decomposition of adsorbed BH2N(C(CH3)(NCH3))(CH3) to adsorbed N,N'-dimethylacetamidinate and adsorbed BH2 over Ru(10-11), Me-amd: N,N'-dimethylacetamidinate by harmonic transition-state theory on r²SCAN+rVV10//rev-vdW-DF2 (remark: the same calculation in rev-vdW-DF2 missed its lab check on barriers) -> base-10 logarithm of the forward reaction rate constant in s⁻¹ at 200 °C 1.9, base-10 logarithm of the forward reaction rate constant in s⁻¹ at 300 °C 4.0, base-10 logarithm of the forward reaction rate constant in s⁻¹ at 400 °C 5.4, log10 of the reverse rate constant in s⁻¹ at 300 °C, per site at unit coverages 1.6, log10 of the reactive sticking coefficient at 300 °C 0.0